Calculated properties

| Crystal | Space group | Case | Functional | Work function φ [eV] |
|---|---|---|---|---|
| ZrS (zirconium monosulfide) | #129 | (100) surface plane, 16.1 Å film | LDA | 3.26 |
| CoFe(110) slab | #221 | 5.9 Å film | HSE | 4.79 |
| Sr3In4Ge2 | C2/m | (110) surface, 12.9 Å film | r²SCAN | 3.51 |
| Mg3Ga(11-20) slab | #187 | 7.9 Å film | r²SCAN | 3.57 |